| Formula | Method | Remark | Result |
|---|---|---|---|
| the gas-phase silylation MoH2Cp2 + Si2H6 → MoH(SiH3)Cp2 + SiH4 | PW6B95-D3(BJ)//ωB97X-D3(BJ) | not checked against measurements; a lower saddle may exist | activation enthalpy at 298 K (from separated reactants, singlet path) 161.6 kJ/mol |
| gas-phase reaction Hf(OtBu)4 + NH3 → Hf(NH2)(OtBu)3 + tBuOH | PBE0-D3(BJ) | not checked against measurements; the saddle lies below the separated products; the barrier from the reactants' complex may be much higher | activation enthalpy at 298 K (one step, from separated reactants) 26.4 kJ/mol; activation entropy at 298 K and 1 bar (one step, from separated reactants) -209 J/(mol K) |